NiMn2Te4 [Fd-3m] by DFT (r2SCAN) -> log moment slope with log volume 0.96, hydrostatic bulk modulus 51.4 GPa
PrDyYb₂S₆ [P2₁/m, no. 11] by r2SCAN+rVV10 -> states at Fermi level with spin-orbit coupling 0.53 per eV per atom
Nb₂VIn [P4/mmm, no. 123] by DFT (r2SCAN) -> states at the Fermi level 0.54 per eV per atom
C₆H₆BBrO₂ [P1̄, no. 2] by r2SCAN + SOC -> valence spin splitting 0.00 meV, valence spin splitting coefficient α 0.00 eV Å, conduction spin splitting 0.00 meV, conduction spin splitting coefficient α 0.00 eV Å